DFT results

| Compound | Symmetry | System | Functional | Remark | Result |
|---|---|---|---|---|---|
| WSnSSe3 | Pm | - | r²SCAN+rVV10 | - | DOS within ~0.2 eV of E_F 0.231 states/eV per atom |
| Cu4Ni3Ir | I4/mmm | P = 15 GPa | HSE06 | - | DOS within ~0.2 eV of E_F 0.361 states/eV per atom; spin polarization around the Fermi energy -42.89 %; maximum local spin moment 1.041 μ_B |
| hexagonal Pd2Si | - | +2% isotropic strain within the (10-10) plane | PBEsol | - | DOS within ~0.2 eV of E_F 0.213 states/eV per atom; energy difference ΔE with respect to the unstrained lattice 5.508 meV per atom; ⟨σ_∥⟩ (tension positive) 2.966 GPa |
| La3Au2Sn4 | C2/m | - | HSE06 | - | DOS within ~0.2 eV of E_F 0.418 states/eV per atom |
| NiRh2 | C2/m | - | optPBE-vdW | - | DOS within ~0.2 eV of E_F 1.607 states/eV per atom; spin polarization around the Fermi energy -15.46 %; maximum local spin moment 0.539 μ_B |
| Mo2RhS2Se4 | P3m1 | - | rVV10 | - | DOS within ~0.2 eV of E_F 0.309 states/eV per atom |
| HgCu2GeSe2Te2 | C2 | - | r2SCAN | - | DOS within ~0.2 eV of E_F 0.032 states/eV per atom |
| Cu6AgNi | P2/m | P = 2.5 GPa | r²SCAN+rVV10 | - | DOS within ~0.2 eV of E_F 0.341 states/eV per atom |
| ordered LaP0.8Sb0.2 | Immm | using the La5As4Sb cell parameters | r2SCAN | - | DOS within ~0.2 eV of E_F 0.043 states/eV per atom |
| Al4NiCoW2 | P4mm | - | PBEsol+SOC | - | DOS within ~0.2 eV of E_F 0.547 states/eV per atom |
| C40 TaSi2 | - | +1.5% equibiaxial strain in (0001), other strain components zero | r2SCAN | - | DOS within ~0.2 eV of E_F 0.322 states/eV per atom; energy difference ΔE with respect to the unstrained lattice 8.943 meV per atom; ⟨σ_∥⟩ (tension positive) 6.417 GPa |
| Rh8Ge | I4/mmm | - | r2SCAN | - | DOS within ~0.2 eV of E_F 1.437 states/eV per atom; Hill shear modulus 95.67 GPa; Young's modulus E in the Hill approximation 256.0 GPa; single-crystal elastic constant C11 427.5 GPa; single-crystal elastic constant C12 155.2 GPa; single-crystal elastic constant C13 209.7 GPa |
| CrAu3 | Pm-3m | +2% biaxial strain in the (001) plane, other dimensions held | LDA | - | DOS within ~0.2 eV of E_F 0.516 states/eV per atom; mean carrier speed at the Fermi energy 4.677 10⁵ m/s; spin polarization around the Fermi energy 5.58 %; maximum local spin moment 3.783 μ_B; MCA energy (positive for easy-axis anisotropy) -0.048 meV per atom; volumetric magnetocrystalline anisotropy K_mc (positive for easy axis, negative for easy plane) -0.457 MJ/m³ |
| Co5W | Cmmm | - | HISS | doubtful: the cell isn't fully relaxed | DOS within ~0.2 eV of E_F 0.336 states/eV per atom; spin polarization around the Fermi energy 7.63 %; maximum local spin moment 2.336 μ_B |
| MoPt5Cu4 | P4/mmm | +1% biaxial strain in the (001) plane | PBEsol | - | DOS within ~0.2 eV of E_F 0.788 states/eV per atom; energy difference ΔE with respect to the unstrained lattice 1.851 meV per atom; ⟨σ_∥⟩ (tension positive) 2.055 GPa |
| Au2La3Si4 | C2/m | - | r2SCAN | - | DOS within ~0.2 eV of E_F 0.461 states/eV per atom; Hill shear modulus 57.88 GPa; Young's modulus E in the Hill approximation 144.3 GPa; ν_H 0.247; isotropic aggregate V_P 4.807 km/s; transverse elastic wave velocity in the polycrystal 2.788 km/s |